hexagonal TlMo$_{3}$Te$_{3}$ (P6$_{3}$/m, no. 176), r2SCAN structure by r2SCAN + spin-orbit coupling + Boltzmann transport with a constant relaxation time (remark: the same calculation in r2SCAN missed its lab check on Hall coefficients for a constant mean free path; without dispersion, so weakly bound layers or chains may lie too far apart; its Fermi surface is small, so slight doping could change this greatly; a component's sign depends on the scattering that is assumed; so anisotropic that a polycrystal's value can lie far from the mean; numerically unsure, as it hardly conducts in one direction) → ordinary Hall effect (OHE) coefficient in a weak a-axis magnetic field at 295 K (negative for electrons) -46.2 ×10⁻¹⁰ m³/C, initial slope dρ_H/dB of the ordinary Hall resistivity at 295 K for B ∥ c (negative if electron-like) -1130 ×10⁻¹⁰ m³/C, 295 K ordinary Hall coeff. (low field, avg. over directions, − for electrons, + for holes) -408 ×10⁻¹⁰ m³/C
PbTaS2 (P63/mmc), r2SCAN structure by r2SCAN + Boltzmann transport with a constant mean free path (remark: this method missed its lab check; may not be converged; so anisotropic that a polycrystal's value can lie far from the mean) → ordinary Hall effect (OHE) coefficient in a weak a-axis magnetic field at 295 K (negative for electrons) 10.3 ×10⁻¹⁰ m³/C, initial slope dρ_H/dB of the ordinary Hall resistivity at 295 K for B ∥ c (negative if electron-like) 6.41 ×10⁻¹⁰ m³/C, 295 K ordinary Hall coeff. (low field, avg. over directions, − for electrons, + for holes) 9.02 ×10⁻¹⁰ m³/C
trigonal NiCuSb$_{2}$ (P$\bar{3}$m1, no. 164), r2SCAN structure by PBEsol + Boltzmann transport with a constant relaxation time (remark: the same calculation in r2SCAN missed its lab check on Hall coefficients for a constant mean free path; the mean Hall coefficient's sign depends on the scattering that is assumed) → ordinary Hall effect (OHE) coefficient in a weak a-axis magnetic field at 295 K (negative for electrons) -0.473 ×10⁻¹⁰ m³/C, initial slope dρ_H/dB of the ordinary Hall resistivity at 295 K for B ∥ c (negative if electron-like) 0.332 ×10⁻¹⁰ m³/C, 295 K ordinary Hall coeff. (low field, avg. over directions, − for electrons, + for holes) -0.204 ×10⁻¹⁰ m³/C
orthorhombic IrCuB (Fdd2, no. 43), r2SCAN structure, axes c < a < b by LAK + Boltzmann transport with a constant mean free path (remark: the same calculation in r2SCAN missed its lab check) → ordinary Hall effect (OHE) coefficient in a weak a-axis magnetic field at 295 K (negative for electrons) 1.53 ×10⁻¹⁰ m³/C, low-field ordinary Hall constant at 295 K for a field applied along the b direction (positive if hole-like) -3.33 ×10⁻¹⁰ m³/C, initial slope dρ_H/dB of the ordinary Hall resistivity at 295 K for B ∥ c (negative if electron-like) 2.74 ×10⁻¹⁰ m³/C, 295 K ordinary Hall coeff. (low field, avg. over directions, − for electrons, + for holes) 0.315 ×10⁻¹⁰ m³/C
orthorhombic YIrSn (Pnma, no. 62), r2SCAN structure, axes b < a < c by HSE06 + Boltzmann transport with a constant mean free path (remark: the same calculation in r2SCAN missed its lab check; a component's sign depends on the scattering that is assumed; so anisotropic that a polycrystal's value can lie far from the mean) → ordinary Hall effect (OHE) coefficient in a weak a-axis magnetic field at 295 K (negative for electrons) 3.43 ×10⁻¹⁰ m³/C, low-field ordinary Hall constant at 295 K for a field applied along the b direction (positive if hole-like) -0.589 ×10⁻¹⁰ m³/C, initial slope dρ_H/dB of the ordinary Hall resistivity at 295 K for B ∥ c (negative if electron-like) 0.765 ×10⁻¹⁰ m³/C, 295 K ordinary Hall coeff. (low field, avg. over directions, − for electrons, + for holes) 1.20 ×10⁻¹⁰ m³/C
orthorhombic Pt$_{2}$NiGe (Fmmm, no. 69), r2SCAN structure, axes a < b < c by PBEsol + Boltzmann transport with a constant relaxation time (remark: the same calculation in r2SCAN missed its lab check on Hall coefficients for a constant mean free path; the mean Hall coefficient's sign depends on the scattering that is assumed) → ordinary Hall effect (OHE) coefficient in a weak a-axis magnetic field at 295 K (negative for electrons) 6.88 ×10⁻¹⁰ m³/C, low-field ordinary Hall constant at 295 K for a field applied along the b direction (positive if hole-like) 0.157 ×10⁻¹⁰ m³/C, initial slope dρ_H/dB of the ordinary Hall resistivity at 295 K for B ∥ c (negative if electron-like) -12.2 ×10⁻¹⁰ m³/C, 295 K ordinary Hall coeff. (low field, avg. over directions, − for electrons, + for holes) -1.71 ×10⁻¹⁰ m³/C
monoclinic Y$_{5}$S$_{7}$ (C2/m, no. 12), r2SCAN structure, axes b < c < a by PBEsol + Boltzmann transport with a constant relaxation time (remark: the same calculation in r2SCAN missed its lab check on Hall coefficients for a constant mean free path; a component's sign depends on the scattering that is assumed; so anisotropic that a polycrystal's value can lie far from the mean) → 295 K ordinary Hall coeff. (low field, avg. over directions, − for electrons, + for holes) -10.4 ×10⁻¹⁰ m³/C
B19 WIr, axes b < a < c by PBEsol + Boltzmann transport with electron-phonon scattering (remark: the same calculation in r2SCAN missed its lab check on Hall coefficients for a constant mean free path) → ordinary Hall effect (OHE) coefficient in a weak a-axis magnetic field at 295 K (negative for electrons) 2.75 ×10⁻¹⁰ m³/C, low-field ordinary Hall constant at 295 K for a field applied along the b direction (positive if hole-like) 3.50 ×10⁻¹⁰ m³/C, initial slope dρ_H/dB of the ordinary Hall resistivity at 295 K for B ∥ c (negative if electron-like) 2.06 ×10⁻¹⁰ m³/C, 295 K ordinary Hall coeff. (low field, avg. over directions, − for electrons, + for holes) 2.77 ×10⁻¹⁰ m³/C, phonon-limited Hall mobility at 295 K from direction-averaged transport coefficients 27 cm² V⁻¹ s⁻¹
tetragonal TlCu$_{2}$Te$_{2}$ (I4/mmm, no. 139), r2SCAN structure by HSE06 + Boltzmann transport with a constant mean free path (remark: the same calculation in r2SCAN missed its lab check; the mean Hall coefficient's sign depends on the scattering that is assumed; so anisotropic that a polycrystal's value can lie far from the mean) → ordinary Hall effect (OHE) coefficient in a weak a-axis magnetic field at 295 K (negative for electrons) -0.711 ×10⁻¹⁰ m³/C, initial slope dρ_H/dB of the ordinary Hall resistivity at 295 K for B ∥ c (negative if electron-like) 5.24 ×10⁻¹⁰ m³/C, 295 K ordinary Hall coeff. (low field, avg. over directions, − for electrons, + for holes) 1.27 ×10⁻¹⁰ m³/C
Mg2Ir5AlB2 (P4/mbm), r2SCAN structure by HSE06 + Boltzmann transport with a constant relaxation time (remark: the same calculation in r2SCAN missed its lab check on Hall coefficients for a constant mean free path; a component's sign depends on the scattering that is assumed; so anisotropic that a polycrystal's value can lie far from the mean) → ordinary Hall effect (OHE) coefficient in a weak a-axis magnetic field at 295 K (negative for electrons) 2.93 ×10⁻¹⁰ m³/C, initial slope dρ_H/dB of the ordinary Hall resistivity at 295 K for B ∥ c (negative if electron-like) 5.13 ×10⁻¹⁰ m³/C, 295 K ordinary Hall coeff. (low field, avg. over directions, − for electrons, + for holes) 3.67 ×10⁻¹⁰ m³/C
hexagonal HfBe$_{5}$ (P6/mmm, no. 191), r2SCAN structure by LAK + Boltzmann transport with a constant mean free path (remark: the same calculation in r2SCAN missed its lab check) → ordinary Hall effect (OHE) coefficient in a weak a-axis magnetic field at 295 K (negative for electrons) 4.26 ×10⁻¹⁰ m³/C, initial slope dρ_H/dB of the ordinary Hall resistivity at 295 K for B ∥ c (negative if electron-like) 5.18 ×10⁻¹⁰ m³/C, 295 K ordinary Hall coeff. (low field, avg. over directions, − for electrons, + for holes) 4.57 ×10⁻¹⁰ m³/C
tetragonal BaZn$_{2}$Si$_{2}$ (I4/mmm, no. 139), r2SCAN structure by r2SCAN + Boltzmann transport with a constant mean free path (remark: this method missed its lab check; a component's sign depends on the scattering that is assumed) → ordinary Hall effect (OHE) coefficient in a weak a-axis magnetic field at 295 K (negative for electrons) 8.32 ×10⁻¹⁰ m³/C, initial slope dρ_H/dB of the ordinary Hall resistivity at 295 K for B ∥ c (negative if electron-like) 2.36 ×10⁻¹⁰ m³/C, 295 K ordinary Hall coeff. (low field, avg. over directions, − for electrons, + for holes) 6.33 ×10⁻¹⁰ m³/C
cubic RhSi (P2$_{1}$3, no. 198), r2SCAN structure by LAK + Boltzmann transport with a constant mean free path (remark: the same calculation in r2SCAN missed its lab check; the mean Hall coefficient's sign depends on the scattering that is assumed) → weak-field ordinary Hall coefficient at 295 K -0.812 ×10⁻¹⁰ m³/C
C14 SrMg$_{2}$, r2SCAN structure by PBEsol + Boltzmann transport with a constant relaxation time (remark: the same calculation in r2SCAN missed its lab check on Hall coefficients for a constant mean free path) → ordinary Hall effect (OHE) coefficient in a weak a-axis magnetic field at 295 K (negative for electrons) 9.68 ×10⁻¹⁰ m³/C, initial slope dρ_H/dB of the ordinary Hall resistivity at 295 K for B ∥ c (negative if electron-like) 3.56 ×10⁻¹⁰ m³/C, 295 K ordinary Hall coeff. (low field, avg. over directions, − for electrons, + for holes) 7.63 ×10⁻¹⁰ m³/C
parkerite-type Pd$_{3}$Bi$_{2}$Se$_{2}$, r2SCAN structure, axes c < b < a by LAK + Boltzmann transport with a constant relaxation time (remark: the same calculation in r2SCAN missed its lab check on Hall coefficients for a constant mean free path; the mean Hall coefficient's sign depends on the scattering that is assumed) → 295 K ordinary Hall coeff. (low field, avg. over directions, − for electrons, + for holes) 2.92 ×10⁻¹⁰ m³/C
tetragonal RhPb$_{2}$ (I4/mcm, no. 140), r2SCAN structure by HSE06 + Boltzmann transport with a constant relaxation time (remark: the same calculation in r2SCAN missed its lab check on Hall coefficients for a constant mean free path; the mean Hall coefficient's sign depends on the scattering that is assumed) → ordinary Hall effect (OHE) coefficient in a weak a-axis magnetic field at 295 K (negative for electrons) 2.47 ×10⁻¹⁰ m³/C, initial slope dρ_H/dB of the ordinary Hall resistivity at 295 K for B ∥ c (negative if electron-like) -1.58 ×10⁻¹⁰ m³/C, 295 K ordinary Hall coeff. (low field, avg. over directions, − for electrons, + for holes) 1.12 ×10⁻¹⁰ m³/C
ZrRu2 (P63/mmc), r2SCAN structure by r2SCAN + spin-orbit coupling + Boltzmann transport with a constant relaxation time (remark: the same calculation in r2SCAN missed its lab check on Hall coefficients for a constant mean free path; the mean Hall coefficient's sign depends on the scattering that is assumed) → ordinary Hall effect (OHE) coefficient in a weak a-axis magnetic field at 295 K (negative for electrons) -0.227 ×10⁻¹⁰ m³/C, initial slope dρ_H/dB of the ordinary Hall resistivity at 295 K for B ∥ c (negative if electron-like) -4.13 ×10⁻¹⁰ m³/C, 295 K ordinary Hall coeff. (low field, avg. over directions, − for electrons, + for holes) -1.53 ×10⁻¹⁰ m³/C
Sr2Pd (Pnma), r2SCAN structure, axes b < a < c by r2SCAN + Boltzmann transport with a constant relaxation time (remark: this method missed its lab check on Hall coefficients for a constant mean free path) → ordinary Hall effect (OHE) coefficient in a weak a-axis magnetic field at 295 K (negative for electrons) -4.45 ×10⁻¹⁰ m³/C, low-field ordinary Hall constant at 295 K for a field applied along the b direction (positive if hole-like) -5.26 ×10⁻¹⁰ m³/C, initial slope dρ_H/dB of the ordinary Hall resistivity at 295 K for B ∥ c (negative if electron-like) -14.8 ×10⁻¹⁰ m³/C, 295 K ordinary Hall coeff. (low field, avg. over directions, − for electrons, + for holes) -8.17 ×10⁻¹⁰ m³/C
CsCl-type MgHg, r2SCAN structure by r2SCAN + Boltzmann transport with a constant mean free path (remark: this method missed its lab check; the mean Hall coefficient's sign depends on the scattering that is assumed; the bands' parts of the mean Hall coefficient nearly cancel, so unequal scattering could change even its sign) → weak-field ordinary Hall coefficient at 295 K -0.219 ×10⁻¹⁰ m³/C
orthorhombic Ti$_{3}$Rh$_{5}$ (Pbam, no. 55), r2SCAN structure, axes c < a < b by LAK + Boltzmann transport with a constant mean free path (remark: the same calculation in r2SCAN missed its lab check) → ordinary Hall effect (OHE) coefficient in a weak a-axis magnetic field at 295 K (negative for electrons) 3.97 ×10⁻¹⁰ m³/C, low-field ordinary Hall constant at 295 K for a field applied along the b direction (positive if hole-like) 1.61 ×10⁻¹⁰ m³/C, initial slope dρ_H/dB of the ordinary Hall resistivity at 295 K for B ∥ c (negative if electron-like) 5.69 ×10⁻¹⁰ m³/C, 295 K ordinary Hall coeff. (low field, avg. over directions, − for electrons, + for holes) 3.75 ×10⁻¹⁰ m³/C
trigonal IrTe$_{2}$ (P$\bar{3}$m1, no. 164), r2SCAN structure by HSE06 + Boltzmann transport with a constant mean free path (remark: the same calculation in r2SCAN missed its lab check; without dispersion, so weakly bound layers or chains may lie too far apart; the mean Hall coefficient's sign depends on the scattering that is assumed) → ordinary Hall effect (OHE) coefficient in a weak a-axis magnetic field at 295 K (negative for electrons) 1.66 ×10⁻¹⁰ m³/C, initial slope dρ_H/dB of the ordinary Hall resistivity at 295 K for B ∥ c (negative if electron-like) 3.93 ×10⁻¹⁰ m³/C, 295 K ordinary Hall coeff. (low field, avg. over directions, − for electrons, + for holes) 2.42 ×10⁻¹⁰ m³/C
hexagonal NiPdAs (P$\bar{6}$2m, no. 189), r2SCAN structure by HSE06 + Boltzmann transport with a constant relaxation time (remark: the same calculation in r2SCAN missed its lab check on Hall coefficients for a constant mean free path) → ordinary Hall effect (OHE) coefficient in a weak a-axis magnetic field at 295 K (negative for electrons) 2.22 ×10⁻¹⁰ m³/C, initial slope dρ_H/dB of the ordinary Hall resistivity at 295 K for B ∥ c (negative if electron-like) -3.25 ×10⁻¹⁰ m³/C, 295 K ordinary Hall coeff. (low field, avg. over directions, − for electrons, + for holes) 0.393 ×10⁻¹⁰ m³/C
Fe2P-type Pt2Ge (P-62m), r2SCAN structure by PBEsol + Boltzmann transport with a constant relaxation time (remark: the same calculation in r2SCAN missed its lab check on Hall coefficients for a constant mean free path; the mean Hall coefficient's sign depends on the scattering that is assumed) → ordinary Hall effect (OHE) coefficient in a weak a-axis magnetic field at 295 K (negative for electrons) 2.38 ×10⁻¹⁰ m³/C, initial slope dρ_H/dB of the ordinary Hall resistivity at 295 K for B ∥ c (negative if electron-like) -6.51 ×10⁻¹⁰ m³/C, 295 K ordinary Hall coeff. (low field, avg. over directions, − for electrons, + for holes) -0.584 ×10⁻¹⁰ m³/C
α-Nb$_{2}$C (Pnma, no. 62), r2SCAN structure, axes b < c < a by PBEsol + Boltzmann transport with a constant mean free path (remark: the same calculation in r2SCAN missed its lab check) → ordinary Hall effect (OHE) coefficient in a weak a-axis magnetic field at 295 K (negative for electrons) -10.6 ×10⁻¹⁰ m³/C, low-field ordinary Hall constant at 295 K for a field applied along the b direction (positive if hole-like) -23.8 ×10⁻¹⁰ m³/C, initial slope dρ_H/dB of the ordinary Hall resistivity at 295 K for B ∥ c (negative if electron-like) -9.25 ×10⁻¹⁰ m³/C, 295 K ordinary Hall coeff. (low field, avg. over directions, − for electrons, + for holes) -14.6 ×10⁻¹⁰ m³/C